At the ωB97X-D3(BJ) level, gaseous Cu(nacnac)(CNMe)⁺ (doublet, cation of: (N,N'-dimethyl-2,4-pentanediiminato)(methyl isocyanide)copper) shows a Hirshfeld charge on the Cu atom of 0.37 e, a Hirshfeld charge on the N,N'-dimethyl-2,4-pentanediiminato ligand of 0.45 e, a Hirshfeld charge on the methyl isocyanide ligand of 0.18 e, a Hirshfeld spin population on the Cu atom of 0.04, a Hirshfeld spin population on the N,N'-dimethyl-2,4-pentanediiminato ligand of 0.96 and a Hirshfeld spin population on the methyl isocyanide ligand of 0.00.